DFT results

formula & space group & system & method & remark & average volume per atom [Å^3/atom] \\
\hline
LaAgZnIn & F-43m & - & vdW-DF3-opt2 & - & 22.4 \\
ScAg3As2O8 & C2/m & pressurized to 6 GPa & SevenNet-0 (machine-learned potential) & - & 13.1 \\
CsLiCdTeSe & C2221 & - & LAK & doubtful: the cell isn't fully relaxed & 33.1 \\
Al3B3As4Sb2 & P3m1 & biaxially strained by -0.75% in the (0001) plane & r²SCAN+SOC & - & 19.8 \\